DFT results

Calculations on interstitial O in amorphous InGaZnO4 (cooled at 270 K/ps) (at a site where it rests at charge 0 as a peroxide ion, with O bonded to Ga at 1.98 Å, Ga at 2.12 Å, and O bonded to In at 2.09 Å, In at 2.22 Å) with r2SCAN meta-GGA (remark: a learned potential made the glass; not checked against measurements, and a related check on crystals missed; the RPA puts such levels lower in energy; one site in one model) yield a (0/2-) defect level below the bottom of the conduction band of 1.09 eV.